| compound | space group | case | functional | remark | result |
|---|---|---|---|---|---|
| 4H-SiC | P6_3mc, No. 186 | Ru interstitial defect (Ru_i), most stable configuration of each charge state | DD-r2SCAN | not checked against measurements | relaxation volume at charge +2, Fermi level at the top of the valence band 11.2 Å³; ΔV_rel (q = +2, E_F = E_C) 12.2 Å³; dE_f/dε_∥ ((001) biaxial strain, tension positive, charge state +2, E_F = E_VBM) -421 meV/%; formation energy change per unit tensile strain under [100] uniaxial stress, q = +2, E_F at the valence band maximum -168 meV/% |
| alpha-quartz SiO2 | P3_221, No. 154 | Al replacing Si (AlSi), most stable configuration of each charge state | DD-r2SCAN | not checked against measurements | relaxation volume at charge +1, Fermi level at the top of the valence band 6.3 Å³; ΔV_rel (q = +1, E_F = E_C) 26.9 Å³ |
| alpha-Al2O3 | - | vacancy–vacancy complex (VAl–VO), most stable configuration of each charge state | HSE06 | not checked against measurements | relaxation volume at charge +1, Fermi level at the top of the valence band 4.7 Å³; ΔV_rel (q = +1, E_F = E_C) 12.9 Å³ |
| Si | - | Ca interstitial defect (Ca_i), most stable configuration of each charge state | r2SCAN | the spin is unsure | V_rel (q = 0) 19.0 Å³; dE_f/dε for biaxial strain in the (001) plane, tension positive, q = 0 -145 meV/%; rate of change of the formation energy with uniaxial-stress tensile strain along [110], q = 0, lowest value over orientations -72 meV/%; dE_f/dε for uniaxial stress ∥ [110] (ε > 0 in tension, q = 0, max. over orientations) -64 meV/% |
| AlN | - | C replacing Al (CAl), most stable configuration of each charge state | r2SCAN | not checked against measurements | relaxation volume at charge -1, Fermi level at the top of the valence band -5.0 Å³; ΔV_rel (q = -1, E_F = E_C) -11.7 Å³; dE_f/dε_∥ ((001) biaxial strain, tension positive, charge state -1, E_F = E_VBM) -25 meV/%; lowest slope of formation energy vs. tensile strain among defect orientations, uniaxial stress along [100], charge -1, Fermi level at the valence band maximum -55 meV/%; maximum strain derivative of the defect formation energy over orientations, uniaxial tension along [100], charge state -1, Fermi level at the VBM 84 meV/% |
| monoclinic HfO2 | - | P replacing O (PO), most stable configuration of each charge state | HSE06 | not checked against measurements | relaxation volume at charge +1, Fermi level at the top of the valence band 7.1 Å³; ΔV_rel (q = +1, E_F = E_C) 7.2 Å³; dE_f/dε_∥ ((001) biaxial strain, tension positive, charge state +1, E_F = E_VBM) -254 meV/%; formation energy change per unit tensile strain under [100] uniaxial stress, q = +1, E_F at the valence band maximum -44 meV/% |
| InGaZnO4 | P2/m, No. 10 | Mn replacing Ga (MnGa), cation-ordered structure, lowest-energy configuration for each charge state | DD-r2SCAN | not checked against measurements | relaxation volume at charge -1, Fermi level at the top of the valence band 5.2 Å³; ΔV_rel (q = -1, E_F = E_C) 1.5 Å³ |
| cubic diamond (C) | - | Cu substitutional (CuC), most stable configuration of each charge state | r2SCAN | - | relaxation volume at charge -1, Fermi level at the top of the valence band 9.3 Å³; ΔV_rel (q = -1, E_F = E_C) 8.5 Å³; biaxial strain coefficient of the defect formation energy ((001) plane, tensile positive), lowest value over all orientations, charge state -1, Fermi energy at the valence-band edge -525 meV/%; max. slope of formation energy vs. (001) biaxial tensile strain across orientational variants of the defect, q = -1, E_F = VBM -440 meV/%; lowest slope of formation energy vs. tensile strain among defect orientations, uniaxial stress along [110], charge -1, Fermi level at the valence band maximum -333 meV/%; maximum strain derivative of the defect formation energy over orientations, uniaxial tension along [110], charge state -1, Fermi level at the VBM -186 meV/% |
| Al3Li | Pm-3m, No. 221 | interstitial Li (Li_i) | r2SCAN | a host atom left its site as it relaxed | ΔV_rel, 216-site supercell 16.5 Å³; separation between the defect atom and its nearest Li neighbour 1.97 Å; Bader charge on the Li point-defect atom 0.79 e |
| Cu | - | B interstitial defect (B_i), in the most stable geometry along its diffusion pathway | r2SCAN | the same calculation in PBEsol missed its lab check | Ω_rel 9.9 Å³ |
| GaN | - | Al interstitial defect (Al_i), in the most stable geometry along its diffusion pathway | PBEsol | not checked against measurements | relaxation volume at charge +3, Fermi level at the top of the valence band 13.3 Å³; ΔV_rel (q = +3, E_F = E_C) 30.1 Å³ |
| zincblende BN | - | Si replacing B (SiB), most stable configuration of each charge state | HSE06 | not checked against measurements | relaxation volume at charge +1, Fermi level at the top of the valence band 6.8 Å³; ΔV_rel (q = +1, E_F = E_C) 7.3 Å³; dE_f/dε_∥ ((001) biaxial strain, tension positive, charge state +1, E_F = E_VBM) -266 meV/%; formation energy change per unit tensile strain under [110] uniaxial stress, q = +1, E_F at the valence band maximum -134 meV/% |
| Al | Fm-3m | Te on Al's site | r2SCAN | - | ΔV_rel, 216-site supercell 15.2 Å³; separation between the defect atom and its nearest Al neighbour 2.93 Å |
| zincblende SiGe | - | N replacing Si (NSi), ordered alloy, lowest-energy configuration for each charge state | r2SCAN | the same atoms are lower as another defect; not checked against measurements | relaxation volume at charge -1, Fermi level at the top of the valence band -17.0 Å³; ΔV_rel (q = -1, E_F = E_C) -14.2 Å³; dE_f/dε_∥ ((001) biaxial strain, tension positive, charge state -1, E_F = E_VBM) 116 meV/%; lowest slope of formation energy vs. tensile strain among defect orientations, uniaxial stress along [110], charge -1, Fermi level at the valence band maximum -10 meV/%; maximum strain derivative of the defect formation energy over orientations, uniaxial tension along [110], charge state -1, Fermi level at the VBM 123 meV/% |
| C54-TiSi2 | - | Ge–vacancy complex (GeTi–VTi), in the most stable geometry along its diffusion pathway | RPBE | a rival form or path lies close; not checked against measurements | Ω_rel 1.3 Å³ |
| monoclinic ZrO2 | P2_1/c, No. 14 | F–F complex (F_O–F_i), most stable configuration of each charge state | DD-r2SCAN | not checked against measurements | V_rel (q = 0) 0.0 Å³; dE_f/dε for biaxial strain in the (001) plane, tension positive, q = 0 42 meV/%; strain derivative of the defect formation energy under uniaxial tension along [100], charge state 0 46 meV/% |
| α-quartz GeO2 | - | B replacing Ge (BGe), most stable configuration of each charge state | DD-r2SCAN | not checked against measurements | relaxation volume at charge -1, Fermi level at the top of the valence band -20.4 Å³; ΔV_rel (q = -1, E_F = E_C) -27.9 Å³; dE_f/dε_∥ ((001) biaxial strain, tension positive, charge state -1, E_F = E_VBM) 59 meV/%; lowest slope of formation energy vs. tensile strain among defect orientations, uniaxial stress along [100], charge -1, Fermi level at the valence band maximum 1 meV/%; maximum strain derivative of the defect formation energy over orientations, uniaxial tension along [100], charge state -1, Fermi level at the VBM 31 meV/% |
| β-Ga2O3 | C2/m | F on O's site next to N on O's site, in its lowest form at each charge | r2SCAN | not checked against measurements | V_rel (q = 0) 4.2 Å³; dE_f/dε for biaxial strain in the (001) plane, tension positive, q = 0 -75 meV/%; strain derivative of the defect formation energy under uniaxial tension along [100], charge state 0 -23 meV/% |
| rocksalt ZrN | - | Ag replacing Zr (AgZr) | r2SCAN | not checked against measurements | Ω_rel 2.5 Å³; formation energy sensitivity to equibiaxial tensile strain in the (001) plane, ∂E_form/∂ε -64 meV/%; ∂E_form/∂ε for [100] uniaxial loading with free lateral relaxation, tensile strain positive -27 meV/% |
| ZnO | P6_3mc, No. 186 | O monovacancy at an I₂-type intrinsic stacking fault on the (0001) plane, charge state 0 | r2SCAN | - | defect relaxation volume away from the fault, in the bulk-like region -9.7 Å³ |
| khatyrkite (CuAl2) | - | vanadium replacing Cu | r2SCAN | not checked against measurements | Ω_rel 6.7 Å³; on-site magnetic moment of the solute 1.5 μ_B; defect-induced change in total magnetic moment 1.7 μ_B; formation energy sensitivity to equibiaxial tensile strain in the (001) plane, ∂E_form/∂ε -85 meV/%; ∂E_form/∂ε for [100] uniaxial loading with free lateral relaxation, tensile strain positive -27 meV/% |
| beta-Si3N4 | P6_3/m, No. 176 | Ti replacing Si (TiSi), most stable configuration of each charge state | DD-r2SCAN | not checked against measurements | V_rel (q = 0) 7.0 Å³; dE_f/dε for biaxial strain in the (001) plane, tension positive, q = 0 -146 meV/%; rate of change of the formation energy with uniaxial-stress tensile strain along [100], q = 0, lowest value over orientations -72 meV/%; dE_f/dε for uniaxial stress ∥ [100] (ε > 0 in tension, q = 0, max. over orientations) -23 meV/% |
| hcp Ti | - | Zr–vacancy complex (ZrTi–VTi), in the most stable geometry along its diffusion pathway | r2SCAN | a rival form or path lies close; the same calculation in PBEsol missed its lab check | Ω_rel -1.3 Å³ |
| HfZrO4 | Pc, No. 7 | H–H complex (H_i–H_i), ordered alloy, lowest-energy configuration for each charge state | r2SCAN | the pair may not be bound; not checked against measurements | relaxation volume at charge +2, Fermi level at the top of the valence band 4.2 Å³; ΔV_rel (q = +2, E_F = E_C) 8.4 Å³; dE_f/dε_∥ ((001) biaxial strain, tension positive, charge state +2, E_F = E_VBM) -77 meV/%; formation energy change per unit tensile strain under [100] uniaxial stress, q = +2, E_F at the valence band maximum -72 meV/% |
| AlAs | - | P interstitial defect (P_i), in the most stable geometry along its diffusion pathway | r2SCAN | a rival form or path lies close; not checked against measurements | relaxation volume at charge +1, Fermi level at the top of the valence band 21.8 Å³; ΔV_rel (q = +1, E_F = E_C) 18.6 Å³ |
| Ru | P63/mmc | Mn on Ru's site | r2SCAN | it's magnetic in only some functionals | ΔV_rel, 216-site supercell -0.3 Å³; separation between the defect atom and its nearest Ru neighbour 2.65 Å; Bader charge on the Mn point-defect atom 0.70 e; Mn defect site moment along the supercell's total magnetic moment 3.10 μ_B |
| NiSi2 | Fm-3m, No. 225 | antisite Si on the Ni sublattice (SiNi) | r2SCAN | the real crystal may never be dilute in its defects | ΔV_rel, 192-site supercell 10.1 Å³; separation between the defect atom and its nearest Si neighbour 2.44 Å; Bader charge on the Si point-defect atom 0.17 e |
| bixbyite In2O3 | Ia-3, No. 206 | Ar interstitial defect (Ar_i), in the most stable geometry along its diffusion pathway | r2SCAN | not checked against measurements | V_rel (q = 0) 21.4 Å³ |
| L12 Al3Sc | - | Sb replacing Sc (SbSc) | RPBE | not checked against measurements | Ω_rel 11.5 Å³; formation energy sensitivity to equibiaxial tensile strain in the (001) plane, ∂E_form/∂ε -93 meV/%; ∂E_form/∂ε for [100] uniaxial loading with free lateral relaxation, tensile strain positive -38 meV/% |
| PtAl2 | Fm-3m, No. 225 | O diffusing interstitially, at the top of the highest barrier on the 3D diffusion pathway, 3 Al and 1 Pt neighboring O | r2SCAN | rough, from a coarse k-mesh | Ω_rel 9.0 Å³ |
| TaSi2 | P6_222, No. 180 | B replacing Si (BSi) | r2SCAN | - | ΔV_rel, 243-site supercell -5.7 Å³; separation between the defect atom and its nearest Si neighbour 2.43 Å; Bader charge on the B point-defect atom -0.77 e |
| Ge | - | Sb interstitial defect (Sb_i), in the most stable geometry along its diffusion pathway | PBEsol | a rival form or path lies close; the same calculation in r2SCAN missed its lab check | relaxation volume at charge +1, Fermi level at the top of the valence band 33.9 Å³; ΔV_rel (q = +1, E_F = E_C) 41.0 Å³ |